First-principles data

According to r2SCAN with HSE06 band edges, YGe/SiGe(110) has an n-type barrier height of 0.727 eV and a p-type barrier height of 0.308 eV.
According to r2SCAN+rVV10 with HSE06 band edges, Pm-3m ZrRu(100) on P21/c HfO2(11-1) (remark: this method failed a lab check: a barrier's change between two metals on one substrate) has an n-type barrier height of 1.26 eV and a p-type barrier height of 4.41 eV.